DFT results

r²SCAN gives Rh6PdCu (space group C2/m) (+1.5% biaxial strain in the (001) plane, other dimensions held) a mean nearest-neighbour distance of 2.667 Å, a minimum first-shell coordination distance d_min of Pd of 2.698 Å and a maximum first-shell bond length around palladium of 2.737 Å. r2SCAN+D3(BJ)-ATM gives C8H4Cl2N2 (space group C2/c) a CBM effective mass of 3.86 mₑ. PET-OMat-S (machine-learned potential) gives zirconium monosulfide (space group P63/mmc) a Hill shear modulus of 105.5 GPa, an aggregate Young's modulus Y (VRH) of 251.2 GPa, an energy per atom referenced to the P4/nmm structure of -131.5 meV atom⁻¹, a Poisson's ratio from the Hill-averaged bulk and shear moduli of 0.191, a polycrystalline longitudinal elastic wave velocity vl of 6.909 km s⁻¹ and an aggregate shear-wave velocity VS of 4.270 km s⁻¹. r²SCAN predicts that ZnCd4Se2Te3 (space group Cm) (at the lattice parameters of ZnHg4Se2Te3) has a direction-averaged hole mass mh (harmonic mean) of 0.455 mₑ. r²SCAN predicts that Cu2SnSb (space group P-6m2) (at the lattice parameters of Ni2SnSb) has a mean nearest-neighbour distance of 2.565 Å and a mean bond length between the Cu site and its 8 nearest neighbours of 2.585 Å. r²SCAN predicts that Zn2MgWO6 (space group P21/c) has a ρ of 6.991 g/cc, a mean nearest-neighbour distance of 1.951 Å, an a of 5.176 Å, a lattice parameter b of 5.224 Å, a c lattice constant of 9.172 Å and a cell angle beta (conventional cell) of 123.6 deg. r²SCAN predicts that Ti3Ru3Si2Ge (space group P-6) has a ρ of 7.373 g/cc, a mean nearest-neighbour distance of 2.487 Å, an a of 6.528 Å, a c lattice constant of 3.512 Å and a mean bond length between the Ru site and its 4 nearest neighbours of 2.445 Å. PBEsol+SOC gives RbUF6 (space group R-3) a theoretical band gap of 0.7 eV. TM predicts that Sc5C (space group R-3m) ([11-20]–[1-100] shear strain: +4.5%) has a N(E) within ~0.2 eV of EF of 1.427 states/eV per atom. r2SCAN+D3(BJ) predicts that CO2 (space group R-3c) has an E_f of -1.4 eV atom⁻¹. r²SCAN gives Cu3NbSeTe3 (space group R3m) a softest optical mode frequency at q = 0 (negative if unstable) of 64.36 1/cm. HSE gives GaAl6Sb4As3 (space group R3m) ((0001) biaxial strain, ε = +3%) a theoretical minimum direct band gap of 0.825 eV, an elastic strain energy of 19.72 meV atom⁻¹ and a mean biaxial stress (tension positive) of 3.785 GPa. HSE gives La6UO12 (space group R-3) (+0.5% biaxial strain in the (0001) plane) a theoretical minimum direct band gap of 3.752 eV and a direction-averaged hole mass mh (harmonic mean) of 3.150 mₑ. HISS predicts that Cs2K2Mg4Sb3As (space group I4mm) has a theoretical band gap of 1.9 eV. HSE gives ilmenite CdSnO3 (space group R-3) (+2.4% uniaxial strain along [1-100]) a cell volume per atom of 13 Å³ per atom. mBEEF gives Nb4W2Mo3 (space group P-3m1) ((0001) biaxial strain, ε = -1%) (remark: doubtful) a N(E) within ~0.2 eV of EF of 0.545 states/eV per atom.